Calculated properties

| Crystal | Case | Functional | Remark | Result |
|---|---|---|---|---|
| NH3 adsorbed on the Co/Si-terminated CoSi2(110) surface | - | detailed balance with unit sticking on rev-vdW-DF2 | this method missed its lab check on binding energies | log10 of the desorption rate constant in s⁻¹ at 200 °C 5.5; log10 of the desorption rate constant in s⁻¹ at 300 °C 7.2; log10 of the desorption rate constant in s⁻¹ at 400 °C 8.3 |
| H interstitial in amorphous Ga2O3 | mean across sites | DD-PBE0 | a learned potential made the glass; not checked against measurements; in r2SCAN it would probably ionise first at some sites | smallest activation energy for an elementary H jump between metal cations, charge state -1 0.91 eV |
| 4-atom aluminum cluster on the (100) surface of copper | lowest-energy isomer identified, without surface reaction | DFT (PBEsol) | the same calculation in r2SCAN+rVV10 missed its lab check; a larger cell may hold a lower, longer shape | per-atom dissociation energy of the supported cluster into isolated adatoms 0.21 eV; detachment energy of one atom to an isolated adatom 0.48 eV; energy per atom relative to the bulk metal -0.25 eV; per-atom atomization energy of the supported cluster, to free atoms and the bare surface 4.06 eV; ΔE of fission into supported clusters of size 2 and 2 0.59 eV |
| gas-phase dissociation MgH(OiPr) → Mg(OiPr) + H | - | r2SCAN-D4//ωB97X-D3(BJ) | not checked against measurements | dissociation energy at 0 K 2.81 eV |